Mg4Ir3RhPt4Zn4 (space group P-43m) / MACE-MPA-0 (machine-learned potential) / bulk modulus: 158 GPa
Ag1 Al3 Ni2 (space group P3m1) / AM05 / energy of formation: -0.2 eV per atom